DFT results

CoCu in P3m1, under biaxial strain of +1.5% in the (0001) plane | optB88-vdW | atomic volume 11.5 Å³/atom
Cu2InGaO4 in P-6m2, +1.5% uniaxial strain along [0001] | DFT (PBE) | theoretical direct band gap 0.714 eV